First-principles data

amorphous InGaZnO4 of low density (5.24 g/cm³), O atom (bonded to 2 Ga and 2 Zn; 3.13 Å from the defect) at an O vacancy (charge 0; the missing O was bonded to 2 Ga and 1 Zn; nearest metals Ga at 1.7 Å, Ga at 1.8 Å, Zn at 1.9 Å, Zn at 2.9 Å and Zn at 3.6 Å)
functional: LAK on r²SCAN geometries
remark: such values missed their lab check; a learned potential made the glass; the sign means little, as η is near 1
¹⁷O C_Q: -2.04 MHz

an extra Ru atom in amorphous silicon oxycarbide with 9% C and no H, mean over cells' lowest sites
functional: r2SCAN
remark: not checked against measurements; the glass is a bond-switching model
E(+2/+1) - E_VBM: 0.92 eV
E(+1/0) - E_VBM: 1.72 eV
E(0/-1) - E_VBM: 3.60 eV

amorphous SiBCN with 8% H (modelled as Si28B24N54C8H10), one Ar atom, at one cell's lowest site, centred 3.13 Å from the nearest atom of the undisturbed glass, closest contact Ar to H 3.15 Å
functional: r²SCAN on r²SCAN+rVV10 geometries
remark: not checked against measurements; the glass is a bond-switching model; bonds of the glass change; counted from a lower form of the glass
incorporation energy E_inc (free-gas reference, negative means bound): -0.02 eV

surface reaction SiH3N(CH3)2_ads → N(CH3)2_ads + SiH3_ads over Mo(110)
functional: rev-vdW-DF2
remark: it probably has a faster way to split
N-Si separation at the saddle point for the dissociating bond: 2.60 Å
TS imaginary mode frequency with a frozen slab (absolute value): 139 cm-1
q_ads(TS), net Bader charge: -0.85 e
ΔE_ZPE‡ for the forward reaction: -0.08 eV

an O vacancy with 2 Al in place of 2 Hf beside it near the interface of monoclinic HfO2(001) on amorphous SiO2, 0.7 Å into the monoclinic HfO2 from interface 1
functional: r2SCAN
remark: one site in one model; a metastable level in HSE06; the same calculation in HSE06 missed its lab check
+2/+1 transition energy with respect to the valence-band top of monoclinic HfO2: 0.40 eV
+1/0 transition energy with respect to the valence-band top of monoclinic HfO2: 0.56 eV
-1/-2 transition energy with respect to the valence-band top of monoclinic HfO2: 4.19 eV

β-Si3N4(0001) (NH2: 6.0 nm⁻², NH: 6.0 nm⁻²), etch step (*N)2(*NH)GeF + HCl(g) → (*N)2GeClF···*NH2 (HCl adding across the Ge-N back bond (to *NH); Ge in place of the reacting Si atom), cell area 1.50 nm²
functional: HSE06-D3(BJ)//r²SCAN+rVV10
remark: r2SCAN+rVV10 missed its lab check on barriers; a higher saddle may lie on the way; a proton is already shared or passed in the adsorbed state
Ea (from the adsorbed state): 1.30 eV

TiN(001)/m-HfO2(010)/TiN(001) stack, Hf atom (bonded to 1 H at 1.95 Å, 5 O at 2.01 to 2.50 Å and 1 N at 2.52 Å; bonded to the added H; 2.6 Å into the monoclinic HfO2(010) from the electrode's outer plane) at H on O's site (1.8 Å into the monoclinic HfO2(010) from the electrode's outer plane) in a stack
functional: PBEsol ΔSCF on r²SCAN geometries
remark: atoms' shifts narrowly missed their lab check; one small model of the interface; the stack has a lower, rebuilt form; without the defect, a final state screened by an electron from the metal, up to 1 eV under the poorly screened one; a final state screened by an electron from the metal, up to 1 eV under the poorly screened one; the frozen core made Hf's shifts 21% too large in test molecules
Hf 4f core-level shift relative to the same atom in the defect-free structure: 0.39 eV
initial-state contribution to the Hf 4f core-level shift relative to the same atom without the defect: 0.68 eV
contribution of final-state screening to the hafnium 4f XPS shift compared with the same atom without the defect: -0.29 eV

non-crystalline In2O3, O atom (neighbours In at 2.10 Å (which has 5 O), In at 2.25 Å (6 O), In at 2.25 Å (6 O), In at 2.30 Å (6 O)), non-defective cell, melt-quench realization 1, spectrum broadened by 1 eV, photon energies calibrated using the experimental ZnO peak
functional: LAK with a full core hole on r²SCAN geometries
remark: such values missed their lab check; a learned potential made the glass
oxygen K-edge photoabsorption onset (defined by σ reaching 0.25 Mb): 531.61 eV
O K-edge XAS intensity-weighted average energy (IWAE, 528–548 eV): 537.82 eV
oxygen K-edge absorption peak energy (1st of 2 peaks): 533.5 eV
O K-edge absorption peak energy (2nd of 2 peaks): 537.0 eV

the gas-phase reaction Si(vinyl)4 → SiH(vinyl)3 + C2H2
functional: PBE0-D3(BJ)
remark: not checked against measurements
reaction enthalpy at 298 K: 201.6 kJ/mol
entropy change of the reaction at 298 K and 1 bar: 138 J/(mol K)

gas-phase ion-pair formation e⁻ + SnCl2(OMe) → SnCl2⁻ + OCH3⁺ (rearranged) + e⁻
functional: B2GP-PLYP-D3(BJ)//ωB97X-D3(BJ)
remark: not checked against measurements
Eth (thermochemical, 0 K): 6.89 eV

Sr-doped monoclinic Hf0.25Zr0.75O2 (P21/c) with Sr on 3.12% of cation sites and charge-compensating vacancies on 1.56% of O sites, σ = 0, single SQS configuration, Zr24Hf7SrO63
functional: r2SCAN
orientationally averaged static dielectric constant, clamped cell: 19.7
smallest principal value of εr^S (static): 16.4
intermediate principal low-frequency dielectric constant at constant strain, ionic plus electronic: 20.7
highest principal static k value at fixed strain: 22.0

amorphous In-Ga-Zn-O (In:Ga:Zn = 4:2:3), In atom (neighbours O at 2.07, 2.09, 2.13, 2.20 and 2.29 Å; H at 2.38 Å; nearest metal In at 2.92 Å; 2.38 Å from the defect) at interstitial H (charge 0; as H on metal; nearest metals Zn at 1.7 Å, In at 2.4 Å, Zn at 3.0 Å, In at 3.2 Å and Zn at 3.2 Å)
functional: HSE06 on r²SCAN geometries
remark: a learned potential made the glass; the structure isn't a minimum in HSE06; this form is never the stable one in HSE06
atomic s spin population ρs in the PAW sphere: -0.004 electrons
l = 1 projected spin population in the atom's PAW augmentation sphere: 0.001 electrons
d spin density integrated over the atom's PAW sphere: 0.007 electrons

CoAl (Pm-3m), interstitial S atom, ground-state configuration, S adjacent to 4 Co and 2 Al, for H2S reacting to give dissolved S and free H2
functional: RPBE on rescaled r²SCAN geometries
remark: not checked against measurements; run without spin, though r2SCAN would give the crystal moments; the small cell strains the interstitial, raising its energy
dissolution energy neglecting zero-point vibrations: 5.44 eV
solution energy including r2SCAN zero-point energy: 5.39 eV

H-covered Ru(0001) (1 ML, fcc sites), reaction HfCl4 → HfCl3* + Cl*, 1.01 nm² slab cell, gas phase at 10 Pa
functional: transition-state theory on rev-vdW-DF2//r²SCAN+rVV10
remark: this method missed its lab check on sticking probabilities; another reaction may be faster
Arrhenius activation energy for reaction from the adsorbed state (250 °C): 1.06 eV
log10 of the surface reaction rate constant relative to the adsorbed state, k in s⁻¹, T = 250 °C: 1.6
base-10 logarithm of the reverse rate coefficient in s⁻¹ at 250 °C: 6.2
log10(r_fwd / s⁻¹) per site at 250 °C, reverse reaction neglected: -7.6

the reaction CH3CHCHC* → CH3CCHC* + H* on Co/Si-terminated CoSi(100)
functional: optB88-vdW//rev-vdW-DF2
remark: not checked against measurements
ΔrE for separately adsorbed species: 0.29 eV

beta-Ta2H (C222), r2SCAN-optimized geometry with lattice parameters a < b < c
functional: HSE06
Sharvin conductance per unit area through the (111) plane: 0.807 ×10¹⁵ S/m²

metal-ferroelectric-metal stack of (111)-oriented Pca2_1 ZrO2 and W(111) electrodes at zero bias, monodomain film of 6 cation layers, body-centered cubic tungsten strained to match it, abrupt interfaces, cubic fluorite as the nonpolar reference
functional: PBEsol on r²SCAN+rVV10 geometries
remark: the same calculation in HSE06 missed its lab check; the electrode is strained by up to 7.2%
electron barrier Φe at the interface with negative bound polarization charge: 0.68 eV
electron barrier height for polarization directed toward the interface: 0.83 eV
EF − EV at the interface that the polarisation points away from: 3.18 eV
hole barrier Φh at the interface with positive bound polarization charge: 3.03 eV

α-quartz SiO2 (P3221), Ga on Si's site next to N on O's site, charge +1, spin 1/2, about C1 symmetry, nucleus: Si with 3 O at 1.59 to 1.63 Å and 1 N at 1.82 Å, 1.82 Å from the atom with the most spin
functional: DD-PBE0 on HSE06 geometries
remark: the isotropic part lacks core polarization
A_iso(²⁹Si): 22.0 MHz
²⁹Si dipolar hyperfine coupling T (A∥ = a_iso + 2T): -1.13 MHz

wurtzite GaN with Zr on 6.25% of the cation sites and compensating vacancies on 2.08% of the cation sites, stress-free, one quasi-random Ga44Zr3N48 cell
functional: HSE06
remark: the same calculation in r2SCAN+rVV10 missed its lab check
ε∞ perpendicular to c: 5.23
high-frequency relative permittivity ε∞ along c: 5.36

amorphous In-Ga-Zn-O (In:Ga:Zn = 1:1:2), In atom (bonded to 6 O at 2.10 to 2.39 Å), quenched, defect-free, sample ID 1
functional: r2SCAN
remark: such values missed their lab check, which had only other elements; a learned potential made the glass
¹¹⁵In NMR quadrupolar coupling parameter C_Q: -106 MHz
electric-field-gradient (EFG) asymmetry η: 0.20

oxygen vacancy (V_O) in the vicinity of the Al2O3/GaN(0001) interface, 0.8 Å into amorphous Al2O3 from interface 1 (Ga face, (0001), of GaN)
functional: TASK
remark: one site in one model; a metastable level in HSE06; a lower structure may be missing; the same calculation in HSE06 missed its lab check
Et − Ev (+2/+1), GaN: 1.90 eV

atomic F adsorbed on Co(0001)
functional: optB88-vdW//rev-vdW-DF2
remark: the same calculation in rev-vdW-DF2 missed its lab check
adsorption energy ΔE_ads (exothermic negative): -4.39 eV
formation energy relative to HF(g) and H2(g): -0.60 eV

non-crystalline Al2O3 with 7.2 surface OH groups per square nanometer, reaction O-[C3H9Si]* + MoO2Br2 → O-MoO2Br* + [C3H9Si]Br at a full inhibitor layer of (dimethylamino)trimethylsilane (bound by SiMe3(NMe2) + H* → SiC3H9* + C2H7N; 2.7 per nm²), less one molecule per cell,, surface cell area 1.11 nm²
functional: optB88-vdW//r²SCAN+rVV10
remark: not checked against measurements; one patch of a glass that a learned potential made; the slab has a lower form
TS energy relative to separated reactants: 0.10 eV
activation barrier relative to the adsorbed state: 1.57 eV
E(adsorbed products) − E(separated reactants): -0.93 eV
net reaction energy with reactants and products at infinite separation: -0.24 eV

gaseous RuMeF3⁻, quartet, anion of: trifluoro(methyl)ruthenium
functional: ωB97X-D3(BJ)
maximum F–Ru–F valence angle: 173 °